Compound  Symmetry  System  Theory  Remark  Result
GaNa3I4  No. 139  -  DFT-LDA  -  theoretical maximum gap around the Fermi energy 2.086 eV; theoretical energy separation between the highest filled and lowest empty states 2.086 eV
SnGe2N4  I-42d  -  HSE  -  theoretical maximum gap around the Fermi energy 2.509 eV; theoretical energy separation between the highest filled and lowest empty states 2.509 eV
ZnCd6S2Se5  No. 160  neutral Cd vacancy defect (VCd) (site 5 of 6), 42-atom cell  r2SCAN+D4  -  theoretical maximum gap around the Fermi energy 1.038 eV; theoretical energy separation between the highest filled and lowest empty states 0.000 eV
ordered In0.75Ga0.25Se0.5S0.5  No. 6  neutral Ga-on-In antisite defect (GaIn) (next to 1 In, 1 S and 2 Se), 32-atom cell  HSE06+D3(BJ)  -  theoretical maximum gap around the Fermi energy 1.427 eV; theoretical energy separation between the highest filled and lowest empty states 1.427 eV
lanthanum metaborate  No. 15  In on the B site (InB) (3-fold site), 1 in 12  HISS  doubtful: the cell isn't fully relaxed  theoretical maximum gap around the Fermi energy 7.053 eV; theoretical energy separation between the highest filled and lowest empty states 7.053 eV
SnWS4  No. 164  -  r2SCAN0  -  theoretical maximum gap around the Fermi energy 0.946 eV; theoretical energy separation between the highest filled and lowest empty states 0.946 eV
ErRb3P2O8  No. 164  Cs on the Rb site (CsRb) (12-fold site), 16.7% Cs  TPSSh  doubtful  theoretical maximum gap around the Fermi energy 2.565 eV
Ga3B2P5  No. 160  In on the Ga site (InGa) (site 3 of 3), 1 in 9  HSE  -  theoretical maximum gap around the Fermi energy 1.266 eV; theoretical energy separation between the highest filled and lowest empty states 1.266 eV